Computed values

## amorphous SiO2 of ordinary density, built by bond switching, one Kr atom, at one cell's lowest site, centred 3.25 Å from the nearest atom of the undisturbed glass, closest contact Kr to O 3.27 Å
r2SCAN on r2SCAN+rVV10 geometries results
remark: not checked against measurements; the glass is a bond-switching model
E(host + dissolved gas) − E(host) − E(free gas): -0.08 eV

## c-silicon, interstitial ruthenium (Ru_i), +1 charge state, electron spin 1/2, approximately tetragonal (D2d) center
r2SCAN on HSE06 geometries results
net unpaired spin on all ruthenium atoms combined: 0.53 electrons
net unpaired spin on all silicon atoms combined: 0.47 electrons

## breaking of the Si-O bond of SiF3-OH with H3PO4 as the aqueous etchant, 3 additional explicit H₂O, etchant at 1 mol L⁻¹, associative reaction path
PBE0-D3(BJ)/SMD//B3LYP-D4 results
remark: this method missed its lab check; in ωB97M-V/SMD it lies below a neighboring minimum, so is no barrier from that side
ΔG‡ for H transfer via TS3 measured from the separated reactants at 25 °C: 18.0 kJ/mol

## magnesia (space group Fm-3m, No. 225), boron–fluorine defect pair (B_Mg–F_O), ground-state structure at each charge state q
r2SCAN results
remark: not checked against measurements
Ω_rel for q = +2 with EF at the valence-band maximum: 5.4 Å^3
relaxation volume in charge state +2 with the Fermi level at the conduction band minimum: 25.0 Å^3
biaxial strain coefficient of the defect formation energy ((001) plane, tensile positive), lowest value over all orientations, charge state +2, Fermi energy at the valence-band edge: -103 meV/%
biaxial strain coefficient of the defect formation energy ((001) plane, tensile positive), highest value over all orientations, charge state +2, Fermi energy at the valence-band edge: -65 meV/%
strain derivative of the defect formation energy for uniaxial stress along [110] (tensile strain positive), charge state +2, EF at the VBM, minimum over defect orientations: -70 meV/%
formation energy change per unit tensile strain under [110] uniaxial stress, highest value over orientations, q = +2, EF at the valence band maximum: -9 meV/%

## elementary step CH3CH(CH3)CHC(CH3)CH3* + * → CH3C(CH3)CHC(CH3)CH3* + H* on Ru(0001)
RPBE//rev-vdW-DF2 results
remark: the reactant is unbound in this method, so this means little
activation barrier relative to the adsorbed reactant: 0.34 eV

## a-HfO2 (6.7 OH/nm²), reaction O-H* + HfCl4 → O-HfCl3* + HCl at a full inhibitor layer of 2,2,6,6-tetramethyl-3,5-heptanedione (enol) (bound by Hthd + OH* → C11H19O2* + H2O; 1.7 per nm²), at a gas pressure of 10 Pa, in a 1.19 nm² simulation cell
transition-state theory on optB88-vdW//r2SCAN+rVV10 results
remark: not checked against measurements; a surface atom is drawn up, over an unknown barrier; an unconfirmed saddle; one patch of a glass that a learned potential made; with estimated vibrations
decadic logarithm of the rate coefficient in s⁻¹ for reaction out of the adsorbed state at 250 °C: 3.1

## EtOH adsorbed on amorphous Si3N4 with 4.3 NH2 and 4.3 NH per nm², non-dissociative adsorption, θ = 0.86 nm⁻²
r2SCAN+rVV10 results
remark: one small patch, and a learned potential made the glass; the surface is metastable, as it has a lower form
adsorbate charge state from Bader charge analysis (net charge, electron gain negative): -0.05 e
vacuum level shift ΔE_vac due to adsorption: 0.03 eV

## gaseous HfBr3, 10 Pa in 100 Pa N2
unimolecular rate theory on ωB97M-V//PBE0-D3(BJ) results
remark: this method missed its lab check on main-group rates; spin-contaminated
log10(k_max / s⁻¹) for total one-step unimolecular decomposition at 100 °C, with k_max an upper bound: -42.8
log10(k_max / s⁻¹) for total one-step unimolecular decomposition at 200 °C, with k_max an upper bound: -31.0
log10(k_max / s⁻¹) for total one-step unimolecular decomposition at 300 °C, with k_max an upper bound: -23.4
log10(k_max / s⁻¹) for total one-step unimolecular decomposition at 400 °C, with k_max an upper bound: -18.2